crystal	system	functional	remark	result
amorphous In-Ga-Zn oxide (In:Ga:Zn = 10:1:1)	O atom (bonded to 3 In; 2.51 Å from the defect) (the lower in shift of 2 such) at an O vacancy holding two H (charge 0; as two H on metals; the missing O was bonded to 3 In; nearest metals In at 1.7 Å, In at 2.3 Å, In at 2.3 Å, In at 3.1 Å and In at 3.6 Å)	r2SCAN	not checked against measurements; a learned potential made the glass; with the core hole its sign may differ	initial-state oxygen 1s core-electron binding energy minus its mean value in the film without defects -0.06 eV; O 1s binding energy shift in the initial-state approximation, relative to the same atom without the defect -0.07 eV
ferroelectric lithium metatantalate	chlorine interstitial	r2SCAN with HSE06 band edges	a lower state may be missing; such peaks were too low in GaN	E_em (radiative e⁻ capture, initial charge 0) 1.44 eV